Y2Rh3Au (space group R-3m, No. 166), Y_Rh⁰, 24-atom cell
functional: v2-sregTM
DOS near E_F (about ±0.4 eV): 0.783 states/eV per atom

calcium metagermanate wollastonite (space group P-1, No. 2), Si_Ge (site 2 of 3), 1 in 6
functional: DFT-HSE06
substitution energy E_sub: -3.70 eV